Computed values

compound; space group; case; lab value; theory; remark; result
zirconium tungsten titanium carbide Zr₃WTiC₅; R3m; -; -; r2SCAN+SOC; -; density of states within about 0.4 eV of the Fermi energy 0.222 states/eV per atom
Ge2Si3; C2/m; -; -; PBEsol; -; smallest separation between two non-hydrogen atoms 2.355 angstrom
cubic cesium calcium chloride; -; sodium substitutional on calcium, 1 in 7; -; LDA; -; substitutional energy 4.96 eV
diplatinum silicide; I4/mmm; -; a = 3.93, c = 5.91 Å (tetragonal); PBEsol; -; "lattice parameter a 3.929 angstrom; c-axis length 5.945 angstrom"
SnPb2SiCGe3; Amm2; (010) surface, 20.7 Å film; -; PBE; -; density of states within about 0.2 eV of the Fermi energy 0.289 states/eV per atom
Sn4Se5S3; Cm; -; -; PBE; -; hole effective mass (harmonic mean over directions) 0.768 m_e
rubidium potassium technetium oxide RbKTc₂O₈; I4̄; -; -; PBEsol; doubtful; hole effective mass (harmonic mean over directions) 5.442 m_e
MgCdSSe; P3m1; (11-20) surface, 8.4 Å film; -; LDA; -; conduction band minimum below the vacuum level 4.32 eV
KBi₄O₆I; P6/mmm; -; -; PBEsol; doubtful; hole effective mass (harmonic mean over directions) 1.572 m_e
KNa₂SbS₄; I4̄2m; (001) surface, 7.8 Å film; -; PBEsol; -; E_surf 0.20 J m-2
Ga₃Te₂Se; C2/m; -; -; PBE+D3(BJ); -; average volume per atom 28.1 Å³ per atom
In3PAsSb; Imm2; (010) surface, 4.4 Å film; -; PBE; -; E_surf 0.34 J m-2